Calculations on WTeO$_{6}$ (P2$_{1}$, #4) with PET-OMat-S (machine-learned potential) yield a volume of 13.6 Å³/atom.
Calculations on ZnMgO$_{2}$ (R-3m, #166) (ε_[0001] = -2.25%, uniaxial) with PET-OMat-S+D3(BJ) (machine-learned potential) yield a volume of 9.5 Å³/atom.
Calculations on In$_{2}$PSb (P3m1, #156) with GGA-PBE yield a lattice constant a of 4.438 Å, a lattice constant c of 7.331 Å, a density of 5.077 g/cm³ and a mean distance to the nearest neighbour of 2.661 Å.
Calculations on PtSn$_{3}$S$_{8}$ (C2/m, #12) with HSE06 yield a calculated smallest direct gap of 1.810 eV.
Calculations on BiCd$_{2}$Br (R-3m, #166) (at a pressure of 2 GPa) with PET-MAD-S 1.6 (machine-learned potential) yield a volume of 27.8 Å³/atom.
With SCAN, we obtain for AuB$_{3}$P$_{3}$ (Pm, #6) (remark: doubtful: it includes the strain energy of another functional's geometry) a formation energy of 0.11 eV/atom.
With GGA-PBEsol, we obtain for CaK$_{2}$C$_{2}$O$_{6}$ (R-3m, #166) (uniaxial ε_[1-100] = +4.5%, ε$_{⊥}$ = 0) a mean distance to the nearest neighbour of 1.670 Å, a shortest distance from O to its first shell of neighbours of 1.299 Å and a longest distance from O to its first shell of neighbours of 1.300 Å.
Calculations on ReBaO$_{3}$ (Pm-3m, #221) (under biaxial strain of +0.5% in the (111) plane) with MACE-MPA-0 (machine-learned potential) yield an energy relative to the unstrained cell of 0.462 meV/atom and a mean in-plane stress, positive in tension of 1.096 GPa.
Calculations on HgZnSTe (R3m) with PET-MAD-S 1.6 (machine-learned potential) yield a bulk modulus of 50 GPa.
Calculations on an atomically thin sheet of BiSbSeTe$_{2}$ with HSE06 (remark: doubtful) yield an electron affinity of 4.52 eV.
With GGA-PBE, we obtain for Ga$_{3}$In$_{3}$N$_{4}$As$_{2}$ (P3m1, #156) (under biaxial strain of +0.5% in the (10-10) plane) a volume of 17.8 Å³/atom.
Calculations on MoP$_{2}$ (Cmc2$_{1}$, #36) ([100], [010] shear strain component = +1.5%) with LDA yield a density of states within about 0.2 eV of the Fermi level of 0.164 states/eV per atom, an energy relative to the unstrained cell of 1.316 meV/atom and a shear stress of 1.970 GPa.
Calculations on Sr2ZrSnO6 (Amm2) with GGA-PBEsol yield a calculated smallest direct gap of 2.953 eV.
Calculations on HgZnS2 (Cm) (-0.75% biaxial strain in the (010) plane) with Stillinger-Weber (force field) yield a volume of 22.2 Å³/atom.
Calculations on Mg$_{3}$PAs (Pmm2, #25) (+3% biaxial strain parallel to (001), zero out-of-plane strain) with PW91 yield a calculated smallest direct gap of 0.956 eV.
Calculations on Hf$_{2}$PbSrO$_{6}$ (I4mm, #107) with MACE-MPA-0 (machine-learned potential) yield a volume of 14.4 Å³/atom.
With PBE0@PBE, we obtain for MoSSe (P63mc) a calculated smallest direct gap of 2.782 eV.
With PBEsol+D3(BJ), we obtain for B1 SrS (remark: without LO-TO splitting) a highest zone-center phonon frequency of 200 cm-1. As measured, it has a zone-centre TO phonon of 194 cm⁻¹ (NaCl type).
Calculations on CsLiNb2S6 (R32) with LDA yield a formation energy of -1.01 eV/atom.
Calculations on SnMo$_{2}$TiS$_{8}$ (C2/m, #12) (ε_[100] = +1.5%, uniaxial) with GFN1-xTB (tight binding) (remark: doubtful: it relaxed to a cell whose proportions differ from the given one's by over 8%) yield a density of states within about 0.4 eV of the Fermi level of 0.686 states/eV per atom, an energy relative to the unstrained cell of 0.932 meV/atom and a uniaxial stress, positive in tension of 0.751 GPa.
With GGA-PBE, we obtain for W$_{2}$Ta (Fmmm, #69) a longest distance from W to its first shell of neighbours of 3.247 Å.
Calculations on L21 AlCo$_{2}$Cr (under biaxial strain of +2.4% in the (001) plane) with LDA yield a calculated band gap of 0.00 eV. As measured, unstrained AlCo2Cr (L2_1, Fm-3m) has a band gap of 0 eV (metallic, no gap).
With PET-OMat-S (machine-learned potential), we obtain for rhombohedral lithium aluminum disulfide (#160) (fixed LiAlSe2 cell) (remark: without LO-TO splitting) a highest zone-center phonon frequency of 522 cm-1.
Calculations on MnCuO$_{2}$ (C2/m, #12) ([001], [010] shear strain component = +1.8%) with MACE-MPA-0 (machine-learned potential) (remark: not the ground state) yield an energy relative to the unstrained cell of 0.274 meV/atom and a shear stress of 0.392 GPa.
Calculations on ZnPtCd$_{2}$ (P4/mmm, #123) (under biaxial strain of -1.2% in the (001) plane) with GGA-PBEsol (remark: doubtful) yield an energy relative to the unstrained cell of 1.987 meV/atom.
With GGA-PBE, we obtain for NbCrS$_{4}$ (P-6m2, #187) (remark: doubtful) a density of states within about 0.2 eV of the Fermi level of 0.480 states/eV per atom.
Calculations on Cd2SeTe (R3m) (-1.5% biaxial strain in the (0001) plane) with GGA-PBEsol yield a lattice constant a of 4.384 Å, a lattice constant c of 22.08 Å, a density of 5.847 g/cm³, a mean distance to the nearest neighbour of 2.669 Å, a shortest distance from Te to its first shell of neighbours of 2.761 Å and a longest distance from Te to its first shell of neighbours of 2.804 Å.
With GGA-PBE, we obtain for BiAgK$_{2}$Sb$_{2}$ (P-4m2, #115) (remark: doubtful) a density of states within about 0.2 eV of the Fermi level of 0.139 states/eV per atom.
Calculations on Bi$_{2}$CuLiS$_{6}$ (R3, #146) (+2.4% biaxial strain parallel to (0001), zero out-of-plane strain) with MACE-MPA-0 (machine-learned potential) yield an energy relative to the unstrained cell of 8.992 meV/atom and a mean in-plane stress, positive in tension of 2.587 GPa.
With PET-OMat-S (machine-learned potential), we obtain for GeSi$_{2}$N$_{4}$ (P2$_{1}$/m, #11) a volume of 11.3 Å³/atom.
With r²SCAN, we obtain for Ge$_{5}$S$_{2}$Se$_{3}$ (C2/m, #12) a lattice constant a of 12.97 Å, a lattice constant b of 3.912 Å, a lattice constant c of 9.560 Å, a density of 5.225 g/cm³, a mean distance to the nearest neighbour of 2.725 Å and a β of the conventional cell of 119.5 °.
Calculations on fluorite CaF$_{2}$ (ε_[001] = +0.5%, uniaxial) with PBE0@PBE yield a calculated band gap of 9.96 eV. Measurements on unstrained CaF2 (Fm-3m) find a band gap of 12.0 eV (approximate value).